Simulation summary

Calculations on AgPdTi<sub>2</sub> (#225) (fixed Sc<sub>2</sub>PdAg cell) with DFT-HSE06 yield a theoretical VBM–CBM gap of 0.0 eV.
With HSE12, we obtain for Rb2PdHg2Cl8 (C2/m) a theoretical VBM–CBM gap of 3.9 eV.